stack of MoS2, MoS2 and WS2 (bottom to top) in AbA BcB CbC stacking, sites lettered from the bottom, anions in capitals, strained to a common lattice by HSE06 on r2SCAN+rVV10 geometries (remark: not checked against measurements) -> E_v(Γ) vs. top-surface vacuum level -5.765 eV, contribution of layer 1 from the bottom to the valence band maximum 12 %, contribution of layer 2 from the bottom to the valence band maximum 50 %, contribution of layer 3 from the bottom to the valence band maximum 38 %, vacuum-aligned CBM at K (top-side vacuum reference) -4.247 eV, layer 1 contribution to the CBM (layers counted from the bottom) 100 %
Si₃H₈ adsorbate on NbSi₂(101̄2), Si-terminated by rev-vdW-DF2 (remark: some starts fell apart, so it may be short-lived) -> ΔZPE_ads -0.07 eV, q_Bader(ads) -0.92 e, adsorbate-induced work function change, one adsorbate per 1.53 nm² -0.23 eV, highest harmonic wavenumber of the adsorbate 2100 1/cm